DFT results

When InRuAs in P-62m (on the lattice of MgRuAs) is calculated with TM, the DOS near EF (about ±0.2 eV) is 0.604 states/eV per atom.

When Ba₄Pd₄Te₃Se in Imm2 (biaxial ε∥ = +2%, (010) plane) is calculated with HSE06 hybrid DFT, the calculated Eg (direct) is 0.565 eV, the energy relative to the unstrained structure is 9.317 meV/atom and the mean in-plane normal stress in the tension-positive convention is 2.533 GPa.